First-principles data

Within rev-vdW-DF2, MoO((CH3)3CN) adsorbed on Mo(321) is found to have a q_Bader(ads) of -1.46 e, a Δφ on adsorption at 1.11 nm² per adsorbate of -0.69 eV and a highest harmonic vibrational frequency of the adsorbate of 3006 cm⁻¹.
An O atom (bonded to 4 Hf at 2.07 to 2.28 Å; 4.8 Å into the amorphous HfO2 from the interface at the Ga face (0001) of GaN) in a stack of HfO2/GaN(0001) stack was studied in HSE06 ΔSCF (remark: atoms' shifts narrowly missed their lab check; one small model of the interface), where its ΔBE(O 1s) vs. the amorphous HfO2 interior mean equals 0.17 eV.
Within r²SCAN+rVV10, single Pd atom on unsupported graphene with a six-carbon hole (one ring) functionalized with H, one per rim atom on all 6 rim atoms (adsorbed state, relaxed) (remark: this method missed its lab check) is found to have a normal distance to the central plane of the 2D layer of 2.06 Å.
An In atom (neighbours O at 2.11, 2.13, 2.16, 2.17, 2.30 and 2.35 Å; nearest metal Zn at 3.06 Å; 4.73 Å from the defect) at an O vacancy holding one H (charge 0; as H on metal; the missing O was bonded to 2 In and 1 Ga; nearest metals Ga at 1.7 Å, In at 2.3 Å, In at 3.3 Å, Ga at 3.5 Å and Zn at 3.7 Å) in amorphous InGaZnO4 (cooled at 270 K/ps) was studied in HSE06 on r²SCAN geometries (remark: a learned potential made the glass; this form is never the stable one in HSE06), where its l = 0 component of the spin population in the atom's PAW augmentation sphere equals 0.002 electrons, its p component of the local spin magnetization in the PAW sphere equals 0.001 electrons and its atomic d spin population ρd within the PAW radius equals 0.000 electrons.
The reaction C4H7O2* + H* → C3H8 + CO2* at a full inhibitor layer of butanoic acid (bound by nPrCOOH + OH* → C4H7O2* + H2O; 5.0 per nm²) on amorphous HfO2 with 6.7 OH per nm² (1.19 nm² cell) was studied in transition-state theory on ωB97M-V//r²SCAN+rVV10 (remark: r2SCAN+rVV10 missed its lab check on layers' densities and losses; a product that is written as adsorbed lies loose; one patch of a glass that a learned potential made; other bonds change too; the loss may only thin the layer; with estimated vibrations), where its log10 of the net turnover frequency in s⁻¹ at 150 °C, neglecting competing reactions equals -25.8, its log10 of the net turnover frequency in s⁻¹ at 250 °C, neglecting competing reactions equals -18.3, its log10 of the net turnover frequency in s⁻¹ at 350 °C, neglecting competing reactions equals -13.2 and its log10 of the net turnover frequency in s⁻¹ at 450 °C, neglecting competing reactions equals -9.5.
a 4-atom Mg cluster on bare TiN(111), ending in Ti (lowest form found, unreacted with the surface) was studied in RPBE (remark: the same calculation in r2SCAN+rVV10 missed its lab check; the slab's magnetism may be an artefact), where its E_form per atom (vs. bulk metal) equals -0.40 eV, its per-atom atomization energy of the supported cluster, to free atoms and the bare surface equals 1.73 eV and its fragmentation energy into adsorbed clusters of 2 and 2 atoms equals 0.30 eV.
ZrO2 + 3.12 at.% Y + 3.12 at.% Ta (cation basis), orthorhombic Pbca, antipolar (cell and ions relaxed to zero stress, single Zr30YTaO64 SQS cell) was studied in r²SCAN+rVV10 (remark: not checked against measurements), where its pseudocubic short-axis length equals 5.036 Å, its intermediate axis length of the pseudocubic unit cell equals 5.087 Å and its longest edge of the pseudocubic cell equals 5.261 Å.
the reaction chd* → cyclo[CH2CHCHCHCHCH]* + H* on Si-terminated hexagonal MoSi2(10-11) (chd: 1,3-cyclohexadiene) was studied in RPBE//rev-vdW-DF2 (remark: not checked against measurements), where its surface reaction energy ΔE, each adsorbate in its own cell equals 0.57 eV.
An O atom (bonded to 2 Si at 1.59 to 1.61 Å with an angle of 134°; 5.6 Å into the amorphous SiO2 from the interface) in a stack of a-SiO2-coated a-InGaZnO4 was studied in r²SCAN ΔSCF on HSE06 geometries (remark: atoms' shifts narrowly missed their lab check; one small model of the interface; includes this model's interface dipole), where its ΔBE(O 1s) vs. the amorphous InGaZnO4 interior mean equals 1.51 eV.
A cobalt dopant on a tungsten site in WSi2 (tungsten silicide) [#139] was studied in RPBE (remark: not checked against measurements; it's magnetic in only some functionals), where its ΔEf relative to the most stable Co site (W-rich limit set by E_f = 0 for a native defect) equals 3.32 eV, its ΔEf relative to the most stable Co site (Si-rich limit set by E_f = 0 for a native defect) equals 0.00 eV and its formation energy relative to the most stable Co site, at the midpoint of the chemical potential range equals 0.00 eV.
The reaction O-H* + Zr(NMe2)4 → O-Zr(NMe2)3* + HNMe2 (Zr(NMe2)4 = tetrakis(dimethylamido)zirconium) on m-ZrO2(-111) hydroxylated with 4.5 bridging OH nm⁻² (cell footprint 1.33 nm², gas pressure set to 10 Pa) was studied in transition-state theory on HSE06-D3(BJ)//r²SCAN+rVV10 (remark: r2SCAN+rVV10 missed its lab check on sticking probabilities; a lower path may exist), where its lg(k_rev/s⁻¹), T = 250 °C equals 6.3 and its decadic logarithm of the reaction probability per incident molecule at 250 °C equals 0.0.
The reaction Ge2H6(g) → GeH3* + GeH3* (dissociative adsorption) at the two atoms of one dimer (bare Si and bare Si) on otherwise chlorine-terminated Si(001) 2x1 surface (surface supercell of 2.36 nm²) was studied in HSE06-D3(BJ)//r²SCAN+rVV10 with a ωB97M-V cluster correction (remark: r2SCAN+rVV10 missed its lab check on barriers; a lower path may exist), where its activation barrier from the adsorbed state equals 1.02 eV, its TS energy vs. separated reactants equals 0.15 eV and its reverse barrier equals 2.95 eV.